Computed values

r²SCAN+rVV10 predicts that C4H5N3BrCl (space group P-1) has an average Bader charge of C of 0.73 e, an average Bader charge of H of 0.36 e, an average Bader charge of N of -1.32 e, an average Bader charge of Br of -0.01 e and an average Bader charge of Cl of -0.76 e.

r2SCAN meta-GGA gives Sr2TiPt4Ge3 (space group P-4m2) an average Bader charge of Sr of 1.40 e, an average Bader charge of Ti of 1.39 e, an average Bader charge of Pt of -1.21 e and an average Bader charge of Ge of 0.21 e.